{"formula": "rhombohedral thallium yttrium telluride TlYTe₂", "sg": "#166", "case": "temperature: 300", "xc": "Boltzmann equation in PET-MAD, on a structure that the potential relaxed and DFT didn't", "coherence fraction κC/κL at room temperature (MLIP, BTE) [%]": 6, "proportion of heat-carrying phonon scattering due to 4-phonon interactions at room temperature (Peierls-Boltzmann equation, machine-learning force field) [%]": 18, "cutoff MFP giving half of the total lattice thermal conductivity at room temperature by the BTE with a machine-learned force field [nm]": 10.7}